compound & symmetry & case & theory & computed band gap [eV] \\
\hline
ordered ZnSn$_{0.5}$Ge$_{0.5}$P$_2$ & C2, no. 5 & atomic ordering with I$\bar{4}$ symmetry & hybrid DFT (HSE06) & 1.95 \\
C$_3$H$_3$N$_7$S$_3$ & P$\bar{1}$, no. 2 & - & r2SCAN+D3(BJ) & 0.95 \\
CeWO4 & C2/c & - & PBEsol+SOC & 0.00 \\
GeBiSbTe4 & - & 2D slab, biaxial strain ε∥ = +2.4% & hybrid DFT (HSE06) & 0.43 \\